Calculated properties

| Formula | Space group | Functional | Result |
|---|---|---|---|
| calcium platinum silicide Ca₂Pt₃Si | P6₃/mmc | r2SCAN | field gradient Vzz (Pt) -20.3 ×10²¹ V/m²; field gradient's asymmetry (Pt) 0.55 |
| MnNi6Ir | P4/mmm | r2SCAN | field gradient Vzz (Ir) 3.53 ×10²¹ V/m²; field gradient's asymmetry (Ir) 0.00 |
| CrNi₆Pt₂ intermetallic | C2/m | r2SCAN | field gradient Vzz (Pt) -6.03 ×10²¹ V/m²; field gradient's asymmetry (Pt) 0.57 |
| Y₃Pt₂Ga₉ intermetallic | Immm | r2SCAN | field gradient Vzz (Pt) -1.07 ×10²¹ V/m²; field gradient's asymmetry (Pt) 0.13 |
| CaLaY intermetallic | P4/nmm | r2SCAN | field gradient Vzz (Ca) -0.68 ×10²¹ V/m²; field gradient's asymmetry (Ca) 0.40; quadrupole coupling size (Ca) 0.667 MHz; highest NQR line (Ca) 0.141 MHz; field gradient Vzz (La) -4.00 ×10²¹ V/m²; field gradient's asymmetry (La) 0.41 |
| HfNi₂Pt intermetallic | P4/mmm | r2SCAN | field gradient Vzz (Hf) 6.06 ×10²¹ V/m²; quadrupole coupling size (Hf) 494 MHz; highest NQR line (Hf) 106 MHz |
| PdPtAuB | R3m | r2SCAN | field gradient Vzz (Pt) -9.70 ×10²¹ V/m²; field gradient's asymmetry (Pt) 0.00 |
| sodium thallium osmium oxide Na₂Tl₃OsO₆ | C2/m | r2SCAN | field gradient Vzz (Os) 10.7 ×10²¹ V/m²; field gradient's asymmetry (Os) 0.92 |
| Hf₃Ir₂Au₃ intermetallic | P6̄2m | r2SCAN | field gradient Vzz (Ir) 21.4 ×10²¹ V/m²; field gradient's asymmetry (Ir) 0.00 |
| Rh₂PtGa₃ intermetallic | P3̄m1 | r2SCAN | field gradient Vzz (Pt) 1.12 ×10²¹ V/m²; field gradient's asymmetry (Pt) 0.00 |
| SrZrTiIr₂ intermetallic | I4̄m2 | r2SCAN | field gradient Vzz (Ir) -30.9 ×10²¹ V/m²; field gradient's asymmetry (Ir) 0.18; quadrupole coupling size (Ir) 611 MHz; highest NQR line (Ir) 307 MHz |
| barium gold aluminum silicide Ba₂AuAl₄Si₃ | P4̄m2 | r2SCAN | field gradient Vzz (Au) -24.8 ×10²¹ V/m²; field gradient's asymmetry (Au) 0.00 |